Relaxed structures from a DFT study of interstitial Ar at the 30° Shockley partial in Si (Fd-3m)

They can include metastable forms and reference structures, such as a clean host or a free molecule. Learned potentials proposed many of the starting structures, and made any amorphous part.

The defect in the perfect supercell (ArSi576, charge -2), relaxed in r2SCAN:
577
Lattice="20.0042 -18.8602 0 20.0042 18.8602 0 0 0 15.3993" pbc="T T T"
Si 20.003 -16.5 0
Si 22.224 -15.719 0.002
Si 22.229 -13.359 0.002
Si 15.566 -13.338 0.001
Si 17.79 -12.56 0
Si 24.451 -12.578 0.001
Si 11.112 -10.206 0
Si 17.79 -10.206 0
Si 24.455 -10.216 0.004
Si 13.337 -9.424 -0.001
Si 20.014 -9.426 -0.001
Si 13.338 -7.069 0
Si 20.019 -7.071 -0.001
Si 8.885 -6.285 -0.001
Si 15.564 -6.288 0
Si 22.242 -6.286 -0.001
Si 8.886 -3.93 -0.001
Si 15.565 -3.933 -0.001
Si 22.242 -3.928 0
Si 17.79 -3.151 0
Si 4.431 -3.147 -0.001
Si 11.111 -3.148 0
Si 24.466 -3.142 -0.001
Si 4.435 -0.792 -0.001
Si 11.113 -0.793 0
Si 17.789 -0.796 0
Si 24.46 -0.783 0.001
Si 6.659 -0.012 0
Si 13.338 -0.012 0
Si 20.011 -0.005 0
Si 26.68 0.008 0.003
Si 33.34 0.052 0
Si 6.659 2.342 0
Si 13.338 2.343 0
Si 20.007 2.353 0
Si 26.676 2.367 0.003
Si 33.347 2.398 0.011
Si 8.884 3.12 0.002
Si 15.565 3.118 0.003
Si 22.229 3.142 0
Si 28.891 3.173 0.006
Si 35.572 3.172 -0.001
Si 8.883 5.47 -0.001
Si 15.563 5.469 0.006
Si 22.224 5.5 0
Si 28.889 5.524 0.003
Si 11.107 6.243 0.011
Si 17.778 6.276 0.003
Si 24.446 6.29 0
Si 31.116 6.299 -0.001
Si 11.114 8.589 0.001
Si 17.774 8.634 0.003
Si 24.443 8.647 0
Si 19.993 9.426 0.001
Si 26.665 9.439 0
Si 26.663 11.794 0
Si 22.211 12.571 -0.001
Si 19.998 18.858 0.004
Si 31.081 -2.943 0.066
Si 31.082 -0.624 0.059
Si 13.37 9.272 0.056
Si 13.371 11.591 0.064
Si 18.891 -15.713 1.925
Si 18.895 -13.355 1.925
Si 25.562 -13.365 1.925
Si 14.449 -12.559 1.926
Si 21.117 -12.573 1.926
Si 14.45 -10.206 1.926
Si 21.119 -10.215 1.927
Si 27.788 -10.225 1.921
Si 9.998 -9.422 1.924
Si 16.675 -9.426 1.925
Si 23.341 -9.431 1.927
Si 9.999 -7.067 1.924
Si 16.678 -7.071 1.924
Si 23.352 -7.073 1.924
Si 30.016 -7.092 1.917
Si 12.224 -6.286 1.924
Si 18.904 -6.291 1.924
Si 25.578 -6.29 1.918
Si 32.234 -6.299 1.885
Si 5.546 -3.927 1.923
Si 12.225 -3.931 1.924
Si 18.905 -3.936 1.923
Si 25.58 -3.927 1.923
Si 32.224 -3.918 1.885
Si 14.451 -3.151 1.924
Si 7.772 -3.147 1.924
Si 21.127 -3.147 1.924
Si 27.807 -3.144 1.911
Si 34.442 -3.127 1.916
Si 1.108 -0.786 1.926
Si 7.775 -0.792 1.925
Si 14.451 -0.796 1.924
Si 21.123 -0.789 1.925
Si 27.786 -0.776 1.931
Si 34.443 -0.762 1.917
Si 3.33 -0.003 1.927
Si 9.999 -0.012 1.926
Si 16.676 -0.016 1.926
Si 23.345 -0.001 1.926
Si 36.669 0.007 1.92
Si 10.001 2.341 1.927
Si 16.676 2.338 1.928
Si 3.332 2.355 1.926
Si 23.341 2.358 1.926
Si 36.672 2.365 1.922
Si 5.554 3.137 1.925
Si 12.227 3.118 1.93
Si 18.895 3.135 1.926
Si 25.561 3.149 1.927
Si 32.223 3.173 1.931
Si 12.23 5.468 1.932
Si 18.892 5.493 1.927
Si 25.558 5.507 1.926
Si 32.227 5.524 1.93
Si 7.782 6.277 1.923
Si 21.112 6.285 1.926
Si 27.777 6.305 1.928
Si 21.109 8.643 1.925
Si 27.777 8.659 1.925
Si 10.01 9.404 1.918
Si 16.667 9.417 1.931
Si 23.331 9.431 1.925
Si 16.647 11.785 1.91
Si 23.326 11.789 1.924
Si 18.873 12.57 1.923
Si 25.549 12.579 1.923
Si 18.875 14.932 1.917
Si 21.101 15.715 1.923
Si 29.971 0.102 1.982
Si 29.984 2.435 1.959
Si 14.469 6.209 1.958
Si 14.48 8.542 1.98
Si 20.001 -16.502 3.849
Si 22.224 -15.718 3.85
Si 15.557 -13.354 3.85
Si 22.229 -13.36 3.85
Si 17.781 -12.571 3.85
Si 24.452 -12.576 3.85
Si 24.456 -10.218 3.85
Si 26.68 -9.435 3.847
Si 13.338 -7.069 3.85
Si 20.014 -7.075 3.85
Si 26.685 -7.076 3.847
Si 8.884 -6.283 3.849
Si 15.563 -6.289 3.849
Si 22.238 -6.29 3.849
Si 28.909 -6.292 3.843
Si 8.886 -3.929 3.849
Si 15.565 -3.935 3.849
Si 22.239 -3.932 3.85
Si 28.906 -3.931 3.842
Si 35.549 -3.926 3.842
Si 17.791 -3.157 3.848
Si 4.435 -3.142 3.85
Si 11.112 -3.149 3.85
Si 24.463 -3.145 3.849
Si 31.127 -3.144 3.831
Si 17.79 -0.804 3.847
Si 31.111 -0.775 3.848
Si 37.777 -0.783 3.846
Si 20.009 -0.007 3.849
Si 33.334 0.009 3.847
Si 40.002 0 3.849
Si 6.668 2.354 3.85
Si 20.008 2.351 3.85
Si 33.334 2.368 3.849
Si 8.892 3.136 3.85
Si 22.228 3.142 3.85
Si 35.559 3.148 3.848
Si 8.895 5.494 3.849
Si 22.225 5.501 3.849
Si 11.12 6.274 3.849
Si 24.446 6.292 3.849
Si 11.12 8.633 3.848
Si 24.445 8.65 3.849
Si 13.342 9.417 3.848
Si 26.664 9.446 3.846
Si 13.326 11.787 3.831
Si 19.991 11.788 3.848
Si 26.663 11.799 3.848
Si 15.548 12.573 3.842
Si 22.214 12.574 3.85
Si 22.216 14.932 3.848
Si 17.769 15.718 3.846
Si 11.11 -10.201 3.852
Si 17.784 -10.215 3.85
Si 13.335 -9.423 3.85
Si 20.007 -9.432 3.85
Si 4.443 -0.786 3.85
Si 11.114 -0.795 3.85
Si 24.451 -0.786 3.854
Si 6.666 -0.003 3.85
Si 13.34 -0.017 3.852
Si 26.672 0.001 3.852
Si 13.341 2.337 3.854
Si 26.671 2.364 3.853
Si 15.571 3.103 3.865
Si 28.879 3.193 3.874
Si 15.574 5.451 3.874
Si 28.882 5.54 3.864
Si 17.782 6.278 3.853
Si 31.113 6.306 3.853
Si 17.782 8.641 3.852
Si 20.002 9.429 3.853
Si 18.889 -15.716 5.774
Si 18.893 -13.358 5.774
Si 25.565 -13.362 5.774
Si 14.445 -12.568 5.774
Si 21.117 -12.574 5.774
Si 14.447 -10.212 5.774
Si 21.12 -10.217 5.774
Si 27.791 -10.22 5.775
Si 9.996 -9.416 5.774
Si 16.67 -9.43 5.774
Si 23.344 -9.433 5.774
Si 9.998 -7.063 5.774
Si 16.675 -7.074 5.774
Si 23.35 -7.074 5.774
Si 30.013 -7.077 5.774
Si 12.224 -6.286 5.774
Si 18.9 -6.293 5.774
Si 25.575 -6.29 5.774
Si 32.236 -6.292 5.774
Si 5.549 -3.925 5.774
Si 12.226 -3.932 5.774
Si 18.903 -3.938 5.774
Si 25.574 -3.931 5.775
Si 32.222 -3.925 5.774
Si 14.452 -3.154 5.774
Si 7.774 -3.144 5.774
Si 21.125 -3.149 5.775
Si 27.798 -3.146 5.775
Si 34.445 -3.141 5.774
Si 1.105 -0.785 5.774
Si 7.779 -0.788 5.774
Si 14.454 -0.802 5.774
Si 21.118 -0.791 5.775
Si 27.789 -0.785 5.775
Si 34.441 -0.78 5.774
Si 3.329 -0.001 5.774
Si 10.003 -0.006 5.774
Si 16.682 -0.033 5.775
Si 23.336 -0.002 5.775
Si 30.012 0.004 5.776
Si 36.667 0.002 5.774
Si 16.687 2.315 5.776
Si 3.333 2.357 5.774
Si 10.004 2.35 5.774
Si 23.337 2.357 5.775
Si 30.002 2.369 5.775
Si 36.669 2.361 5.774
Si 5.556 3.141 5.774
Si 12.229 3.13 5.774
Si 18.898 3.134 5.775
Si 25.557 3.148 5.775
Si 32.225 3.155 5.774
Si 12.229 5.487 5.775
Si 18.897 5.494 5.775
Si 25.556 5.508 5.775
Si 32.224 5.512 5.774
Si 7.784 6.281 5.775
Si 14.451 6.274 5.775
Si 21.117 6.286 5.775
Si 27.767 6.328 5.775
Si 14.441 8.64 5.776
Si 21.117 8.644 5.775
Si 27.771 8.675 5.775
Si 10.012 9.423 5.774
Si 16.665 9.427 5.775
Si 23.336 9.434 5.775
Si 16.655 11.788 5.775
Si 23.329 11.791 5.775
Si 18.879 12.573 5.774
Si 25.551 12.58 5.774
Si 18.879 14.933 5.774
Si 21.104 15.717 5.774
Si 20.001 -16.502 7.699
Si 22.224 -15.718 7.699
Si 15.557 -13.354 7.699
Si 22.229 -13.36 7.699
Si 17.781 -12.572 7.698
Si 24.452 -12.576 7.699
Si 11.11 -10.202 7.697
Si 17.783 -10.215 7.698
Si 24.456 -10.218 7.699
Si 13.335 -9.424 7.698
Si 20.007 -9.432 7.698
Si 26.68 -9.435 7.702
Si 13.338 -7.069 7.699
Si 20.014 -7.075 7.699
Si 26.685 -7.076 7.702
Si 8.884 -6.283 7.7
Si 15.563 -6.289 7.7
Si 22.238 -6.289 7.7
Si 28.909 -6.292 7.706
Si 8.886 -3.928 7.699
Si 15.565 -3.935 7.7
Si 22.239 -3.932 7.7
Si 28.906 -3.931 7.708
Si 35.549 -3.926 7.706
Si 17.791 -3.157 7.702
Si 4.435 -3.142 7.699
Si 11.112 -3.148 7.699
Si 24.463 -3.146 7.702
Si 31.127 -3.142 7.717
Si 4.443 -0.786 7.698
Si 11.114 -0.794 7.698
Si 17.79 -0.805 7.703
Si 24.452 -0.786 7.697
Si 31.111 -0.774 7.704
Si 37.778 -0.783 7.702
Si 6.666 -0.003 7.698
Si 13.34 -0.016 7.697
Si 20.009 -0.008 7.701
Si 26.673 0 7.699
Si 33.334 0.01 7.7
Si 40.002 0 7.699
Si 13.341 2.337 7.695
Si 6.668 2.354 7.699
Si 20.008 2.35 7.7
Si 26.672 2.363 7.697
Si 33.334 2.368 7.7
Si 8.892 3.136 7.699
Si 15.571 3.106 7.686
Si 22.228 3.142 7.701
Si 35.559 3.148 7.7
Si 28.881 3.188 7.679
Si 8.895 5.494 7.701
Si 15.572 5.455 7.679
Si 22.226 5.501 7.7
Si 28.883 5.537 7.686
Si 11.12 6.274 7.7
Si 17.782 6.28 7.697
Si 24.446 6.292 7.7
Si 31.112 6.305 7.695
Si 11.12 8.633 7.701
Si 17.781 8.642 7.699
Si 24.445 8.65 7.7
Si 13.343 9.418 7.704
Si 20.002 9.429 7.696
Si 26.663 9.447 7.702
Si 13.326 11.786 7.717
Si 19.991 11.788 7.701
Si 26.662 11.8 7.701
Si 15.547 12.573 7.707
Si 22.215 12.574 7.699
Si 22.216 14.932 7.7
Si 17.769 15.718 7.702
Si 18.891 -15.713 9.623
Si 18.895 -13.355 9.623
Si 25.562 -13.365 9.624
Si 14.448 -12.56 9.622
Si 21.117 -12.573 9.623
Si 14.45 -10.206 9.622
Si 21.119 -10.215 9.622
Si 27.788 -10.225 9.628
Si 9.998 -9.422 9.624
Si 16.675 -9.426 9.623
Si 23.341 -9.432 9.623
Si 9.999 -7.067 9.624
Si 16.678 -7.071 9.624
Si 23.352 -7.073 9.625
Si 30.015 -7.092 9.632
Si 12.224 -6.286 9.624
Si 18.904 -6.291 9.625
Si 25.578 -6.291 9.631
Si 5.546 -3.927 9.625
Si 12.225 -3.931 9.624
Si 18.905 -3.936 9.626
Si 25.581 -3.928 9.627
Si 14.451 -3.151 9.624
Si 7.771 -3.147 9.624
Si 21.127 -3.147 9.625
Si 27.807 -3.145 9.64
Si 34.443 -3.126 9.631
Si 1.109 -0.786 9.622
Si 7.775 -0.792 9.623
Si 14.451 -0.796 9.624
Si 21.123 -0.789 9.625
Si 27.788 -0.777 9.621
Si 34.445 -0.762 9.629
Si 3.33 -0.002 9.622
Si 9.999 -0.012 9.623
Si 16.676 -0.016 9.623
Si 23.345 -0.001 9.625
Si 36.67 0.008 9.627
Si 29.977 0.093 9.579
Si 10.001 2.342 9.622
Si 16.677 2.338 9.621
Si 3.332 2.355 9.623
Si 23.342 2.358 9.624
Si 29.986 2.428 9.594
Si 36.672 2.365 9.626
Si 5.555 3.137 9.623
Si 12.227 3.119 9.619
Si 18.895 3.135 9.623
Si 25.562 3.149 9.623
Si 32.223 3.173 9.617
Si 12.231 5.469 9.617
Si 18.892 5.493 9.623
Si 25.558 5.507 9.623
Si 32.226 5.524 9.618
Si 14.467 6.216 9.594
Si 7.781 6.277 9.626
Si 21.112 6.285 9.624
Si 27.777 6.305 9.621
Si 14.476 8.551 9.579
Si 21.109 8.644 9.624
Si 27.777 8.659 9.623
Si 10.009 9.404 9.63
Si 16.665 9.419 9.62
Si 23.33 9.432 9.624
Si 16.647 11.787 9.639
Si 23.326 11.789 9.625
Si 18.873 12.57 9.626
Si 25.549 12.579 9.626
Si 18.876 14.933 9.631
Si 21.101 15.715 9.624
Si 32.232 -6.296 9.659
Si 32.225 -3.92 9.659
Si 20.003 -16.5 11.548
Si 22.224 -15.719 11.546
Si 22.229 -13.359 11.547
Si 15.566 -13.339 11.547
Si 17.79 -12.56 11.548
Si 24.45 -12.579 11.548
Si 11.112 -10.206 11.549
Si 17.791 -10.206 11.548
Si 24.454 -10.217 11.545
Si 13.337 -9.424 11.549
Si 20.014 -9.426 11.549
Si 13.338 -7.069 11.549
Si 20.018 -7.071 11.55
Si 8.885 -6.285 11.549
Si 15.564 -6.288 11.549
Si 8.886 -3.93 11.549
Si 15.565 -3.933 11.549
Si 17.79 -3.151 11.549
Si 4.431 -3.146 11.549
Si 11.111 -3.148 11.549
Si 31.088 -2.976 11.492
Si 4.435 -0.791 11.549
Si 11.113 -0.794 11.549
Si 17.789 -0.796 11.549
Si 24.461 -0.783 11.549
Si 31.091 -0.65 11.503
Si 6.659 -0.012 11.548
Si 13.337 -0.012 11.549
Si 20.011 -0.005 11.549
Si 26.681 0.008 11.547
Si 40.003 -0.001 11.544
Si 33.341 0.051 11.546
Si 6.66 2.342 11.548
Si 13.338 2.342 11.549
Si 20.008 2.353 11.549
Si 26.676 2.367 11.547
Si 33.347 2.398 11.536
Si 8.884 3.121 11.547
Si 15.565 3.118 11.546
Si 22.229 3.142 11.549
Si 28.891 3.175 11.542
Si 35.571 3.171 11.549
Si 8.883 5.472 11.55
Si 15.563 5.468 11.542
Si 22.224 5.5 11.549
Si 28.889 5.525 11.546
Si 11.108 6.245 11.537
Si 17.778 6.276 11.547
Si 24.446 6.29 11.549
Si 31.116 6.3 11.548
Si 11.113 8.591 11.548
Si 17.773 8.634 11.547
Si 24.443 8.647 11.549
Si 13.362 9.296 11.505
Si 19.993 9.426 11.548
Si 26.665 9.439 11.549
Si 13.365 11.623 11.494
Si 26.663 11.794 11.549
Si 22.211 12.571 11.549
Si 26.674 -9.441 11.552
Si 26.702 -7.074 11.554
Si 22.242 -6.286 11.551
Si 28.933 -6.3 11.57
Si 22.243 -3.929 11.55
Si 28.934 -3.923 11.567
Si 35.525 -3.92 11.568
Si 24.466 -3.142 11.551
Si 37.783 -0.777 11.551
Si 19.988 11.784 11.55
Si 15.521 12.565 11.566
Si 22.211 14.928 11.55
Si 17.751 15.716 11.553
Si 18.919 -15.676 13.474
Si 25.533 -13.404 13.474
Si 18.914 -13.328 13.474
Si 14.449 -12.562 13.473
Si 21.133 -12.556 13.474
Si 27.72 -10.314 13.475
Si 14.451 -10.207 13.474
Si 21.133 -10.203 13.474
Si 9.999 -9.423 13.474
Si 16.675 -9.426 13.474
Si 23.354 -9.424 13.474
Si 29.936 -7.26 13.473
Si 9.999 -7.068 13.474
Si 16.678 -7.071 13.474
Si 23.361 -7.067 13.474
Si 12.224 -6.287 13.474
Si 18.903 -6.289 13.474
Si 25.587 -6.284 13.474
Si 5.546 -3.929 13.474
Si 12.225 -3.931 13.474
Si 18.904 -3.933 13.474
Si 25.584 -3.924 13.475
Si 7.772 -3.147 13.474
Si 14.451 -3.15 13.474
Si 21.127 -3.145 13.474
Si 27.802 -3.125 13.475
Si 34.517 -2.969 13.473
Si 32.229 -2.406 13.472
Si 1.095 -0.794 13.474
Si 7.774 -0.792 13.474
Si 14.451 -0.795 13.474
Si 21.124 -0.788 13.474
Si 27.795 -0.761 13.475
Si 34.508 -0.645 13.473
Si 3.316 -0.015 13.474
Si 9.999 -0.01 13.474
Si 16.676 -0.014 13.474
Si 23.347 0 13.474
Si 30.005 0.054 13.475
Si 36.733 0.092 13.474
Si 3.316 2.338 13.474
Si 10 2.344 13.474
Si 16.675 2.34 13.474
Si 23.342 2.359 13.474
Si 29.992 2.4 13.473
Si 36.711 2.426 13.474
Si 5.535 3.109 13.474
Si 12.225 3.127 13.474
Si 18.895 3.136 13.474
Si 25.564 3.148 13.474
Si 32.229 3.161 13.473
Si 12.225 5.481 13.473
Si 18.889 5.495 13.474
Si 25.559 5.506 13.474
Si 32.229 5.515 13.473
Si 7.741 6.213 13.475
Si 14.461 6.242 13.473
Si 21.111 6.284 13.474
Si 27.778 6.303 13.474
Si 14.449 8.588 13.474
Si 21.107 8.642 13.474
Si 27.777 8.657 13.474
Si 9.94 9.278 13.473
Si 16.66 9.403 13.474
Si 23.329 9.43 13.474
Si 12.225 11.048 13.472
Si 16.651 11.767 13.474
Si 23.326 11.788 13.474
Si 18.87 12.567 13.474
Si 25.55 12.576 13.474
Si 18.867 14.926 13.473
Si 21.092 15.709 13.474
Ar 32.197 -5.109 13.579
Si 26.675 -9.44 15.397
Si 26.704 -7.071 15.395
Si 28.935 -6.297 15.378
Si 28.936 -3.917 15.383
Si 35.523 -3.924 15.378
Si 37.782 -0.779 15.396
Si 19.988 11.784 15.398
Si 15.518 12.558 15.383
Si 22.211 14.928 15.397
Si 17.749 15.714 15.394
